formula; space group; system; theory; remark; result
coherent Fe film on TiN(111) whose next N plane is entirely O; -; 3-layer film; r2SCAN+rVV10; an idealized termination; "work function 3.99 eV; shortest distance from the first layer to substrate O 1.94 Å; Bader charge per atom of the first layer 0.36 e; magnitude of the top layer's Hirshfeld spin moment per atom 3.17 μB; top layer's d-band centre relative to the Fermi level -1.33 eV"
free-standing graphene with a single C vacancy, at 4% biaxial tension; -; in a periodic sheet of 71 atoms; r2SCAN+rVV10; -; work function 4.64 eV
Ir; Fm-3m; free-standing 3.11 nm thick (111) film, 14 atomic layers, with 7.8 O atoms/nm² adsorbed in an ordered layer on the top face; PBEsol on rescaled r2SCAN geometries; this method missed its lab check on elements' work functions; work function (mean of the top and bottom faces) 5.80 eV
an adlayer of NH3 on Al/Ni-terminated NiAl(110); -; 0.94 nm² cell; rev-vdW-DF2; -; "work function (1.1 per nm²) 3.89 eV; mean Bader charge per adsorbate (1.1 per nm²) -0.05 e; work function (2.1 per nm²) 3.14 eV; mean Bader charge per adsorbate (2.1 per nm²) -0.08 e; work function (3.2 per nm²) 2.68 eV; mean Bader charge per adsorbate (3.2 per nm²) -0.11 e"
pseudomorphic Pd/V(100); -; 2-layer film; r2SCAN+rVV10; the slab's magnetism may be an artefact; "work function 4.99 eV; shortest distance from the first layer to substrate V 2.54 Å; Bader charge per atom of the first layer -0.60 e; magnitude of the top layer's Hirshfeld spin moment per atom 0.00 μB; top layer's d-band centre relative to the Fermi level -1.48 eV"
Ru (ruthenium); P6₃/mmc; freestanding 0.64-nm-thick (0001)-oriented thin film, thickness: 3 atomic layers, adsorbate: N (ordered, top side only), coverage: 7.9 atoms/nm²; RPBE on rescaled r2SCAN geometries; this method missed its lab check on elements' work functions; work function (mean of the top and bottom faces) 5.27 eV
Cl/MoSi₂(110) (atomic adlayer, tetragonal substrate, Mo/Si termination); -; cell cross-section 1.25 nm^2; rev-vdW-DF2; -; "work function (10.4 per nm²) 5.65 eV; mean Bader charge per adsorbate (10.4 per nm²) -0.57 e; work function (11.2 per nm²) 5.75 eV; mean Bader charge per adsorbate (11.2 per nm²) -0.57 e"
CH₃C on CoSi(100) with mixed Co/Si termination; -; cell cross-section 1.17 nm^2; rev-vdW-DF2; -; "work function (7.7 per nm²) 3.62 eV; mean Bader charge per adsorbate (7.7 per nm²) -1.19 e"
rhodium (100) surface, bare before adsorption, with 3.5 × 10¹⁴ O atoms/cm² adsorbed; -; 1.15 nm^2 surface supercell; RPBE//r2SCAN+rVV10; r2SCAN+rVV10 missed its lab check on level shifts; "work function 5.20 eV; change in work function from the unmodified surface 0.28 eV"
an adlayer of acac on Ni/Si-terminated NiSi(010) (axes b < a < c); -; 1.16 nm² cell, acac: acetylacetonate; rev-vdW-DF2; -; "work function (0.9 per nm²) 4.51 eV; mean Bader charge per adsorbate (0.9 per nm²) -2.19 e; work function (1.7 per nm²) 4.12 eV; mean Bader charge per adsorbate (1.7 per nm²) -2.17 e; work function (2.6 per nm²) 4.00 eV; mean Bader charge per adsorbate (2.6 per nm²) -2.02 e"
epitaxial W film lattice-matched in plane to the bare ZrN(100) substrate; -; 2-layer film; r2SCAN+rVV10; -; "work function 4.24 eV; shortest distance from the first layer to substrate N 2.15 Å; Bader charge per atom of the first layer 0.05 e; magnitude of the top layer's Hirshfeld spin moment per atom 0.09 μB; top layer's d-band centre relative to the Fermi level 0.16 eV"
initially bare cubic TaN(100), after adsorbing 20.8 F per nm²; -; 0.77 nm² cell; rev-vdW-DF2//r2SCAN+rVV10; "a rebuilt layer, which a real surface needn't reach; r2SCAN+rVV10's magnetism here may be an artefact; the slab may be too thin; the starting surface has a lower form"; "work function 5.95 eV; change in work function from the unmodified surface 2.43 eV"
CoSi2; Fm-3m; free-standing 1.24 nm thick (100) film, 9 atomic layers, both faces Si-terminated; RPBE on rescaled r2SCAN geometries; this method missed its lab check on elements' work functions; work function 4.70 eV
AlF* on W(110); -; cell cross-section 1.14 nm^2; rev-vdW-DF2; -; "work function (14.1 per nm²) 5.07 eV; mean Bader charge per adsorbate (14.1 per nm²) 0.68 e"
NbAs; I41md; free-standing 1.18 nm thick (001) film, 8 atomic layers, unlike faces with the top one Nb-terminated, with 8.3 N atoms/nm² adsorbed in an ordered layer on the top face; r2SCAN meta-GGA; this method missed its lab check on elements' work functions; work function (mean of the top and bottom faces) 5.99 eV
one In atom on free-standing graphene with a divacancy whose 4 rim atoms are each terminated by one H; -; initial adsorption site, periodic layer of 74 atoms per supercell; r2SCAN+rVV10; -; work function (on the atom's side) 3.70 eV
PF₃/RhSi(011) adlayer system with Si termination (MnP-type, b < a < c); -; cell cross-section 1.58 nm^2; rev-vdW-DF2; -; "work function (0.6 per nm²) 4.99 eV; mean Bader charge per adsorbate (0.6 per nm²) -0.03 e; work function (1.3 per nm²) 5.11 eV; mean Bader charge per adsorbate (1.3 per nm²) -0.03 e; work function (1.9 per nm²) 5.21 eV; mean Bader charge per adsorbate (1.9 per nm²) -0.02 e"
molybdenum (110) surface, bare before adsorption, with 10.7 × 10¹⁴ F atoms/cm² adsorbed; -; 0.84 nm^2 surface supercell; rev-vdW-DF2//r2SCAN+rVV10; r2SCAN+rVV10 missed its lab check on level shifts; "work function 6.01 eV; change in work function from the unmodified surface 1.23 eV"
an adlayer of atomic Cl on Si-terminated TiSi(210) (axes b < c < a); -; 0.97 nm² cell; rev-vdW-DF2; at best metastable in rev-vdW-DF2; "work function (12.3 per nm²) 5.67 eV; mean Bader charge per adsorbate (12.3 per nm²) -0.60 e"
Cu; Fm-3m; free-standing 1.07 nm thick (100) film, 6 atomic layers, with 7.8 F atoms/nm² adsorbed in an ordered layer on the top face; r2SCAN meta-GGA; this method missed its lab check on elements' work functions; work function (mean of the top and bottom faces) 5.58 eV
clean TiN(100) surface after uptake of 11.2 Cl atoms/nm²; -; 0.71 nm^2 surface supercell; rev-vdW-DF2//r2SCAN+rVV10; a rebuilt layer, which a real surface needn't reach; "work function 6.18 eV; change in work function from the unmodified surface 2.99 eV"
an adlayer of NH3 on Si/Ti-terminated C54-TiSi2(131) (axes a < b < c); -; 1.11 nm² cell; rev-vdW-DF2; "at best metastable in rev-vdW-DF2; a forced packing, past saturation"; "work function (7.2 per nm²) 2.19 eV; mean Bader charge per adsorbate (7.2 per nm²) -0.12 e"
Co (cobalt); P6₃/mmc; freestanding 0.99-nm-thick (0001)-oriented thin film, thickness of 5 atomic planes; RPBE on rescaled PBEsol geometries; this method missed its lab check on elements' work functions; work function 4.71 eV
isolated Cu atom on a suspended pristine 1H-NbS₂ monolayer; -; initial adsorption site, periodic layer of 48 atoms per supercell; rev-vdW-DF2; -; work function (on the atom's side) 5.86 eV
aluminum (111) surface, bare before adsorption, with 14.5 × 10¹⁴ N atoms/cm² adsorbed; -; 0.83 nm^2 surface supercell; r2SCAN+rVV10; "a rebuilt layer, which a real surface needn't reach; this method missed its lab check on level shifts"; "work function 3.77 eV; change in work function from the unmodified surface -0.42 eV"
CN adlayer on Si-terminated NiSi₂(111); -; cell cross-section 1.15 nm^2; rev-vdW-DF2; -; "work function (7.8 per nm²) 8.91 eV; mean Bader charge per adsorbate (7.8 per nm²) -0.76 e"
layer of atomically adsorbed chlorine on the Si termination of ZrSi₂(021) (axis convention c < a < b); -; cell cross-section 0.92 nm^2; rev-vdW-DF2; -; "work function (1.1 per nm²) 4.88 eV; mean Bader charge per adsorbate (1.1 per nm²) -0.72 e; work function (3.3 per nm²) 4.68 eV; mean Bader charge per adsorbate (3.3 per nm²) -0.71 e; work function (4.4 per nm²) 5.04 eV; mean Bader charge per adsorbate (4.4 per nm²) -0.71 e"
Mn single atom + V_S(top) + V_S(bottom), same column, in free-standing 1H-NbS₂ monolayer; -; initial adsorption site, periodic layer of 46 atoms per supercell; rev-vdW-DF2; -; work function (on the atom's side) 5.76 eV
adlayer of Me-amd on Ni-terminated δ-Ni2Si(100) (axes b < a < c); -; 1.57 nm² cell, Me-amd: N,N'-dimethylacetamidinate; rev-vdW-DF2; -; "work function (0.6 per nm²) 4.09 eV; mean Bader charge per adsorbate (0.6 per nm²) -0.62 e; work function (1.3 per nm²) 3.53 eV; mean Bader charge per adsorbate (1.3 per nm²) -0.66 e; work function (1.9 per nm²) 3.14 eV; mean Bader charge per adsorbate (1.9 per nm²) -0.68 e"
Al₃Sc (scandium trialuminide); Pm3̄m; isolated [110] nanowire with a diameter of 0.47 nm, made, 6 atoms per unit cell, composition Al₄Sc₂; r2SCAN meta-GGA; this method missed its lab check on elements' work functions; work function 3.69 eV
Pt (platinum); Fm3̄m; freestanding 0.78-nm-thick (100)-oriented thin film, thickness of 4 atomic planes; RPBE on rescaled PBEsol geometries; this method missed its lab check on elements' work functions; work function 5.48 eV
adlayer of Me-amd on Al-terminated θ-CuAl2(001); -; 1.46 nm² cell, Me-amd: N,N'-dimethylacetamidinate; rev-vdW-DF2; -; "work function (0.7 per nm²) 3.25 eV; mean Bader charge per adsorbate (0.7 per nm²) -0.95 e; work function (1.4 per nm²) 2.96 eV; mean Bader charge per adsorbate (1.4 per nm²) -1.70 e; work function (2.1 per nm²) 2.31 eV; mean Bader charge per adsorbate (2.1 per nm²) -0.99 e"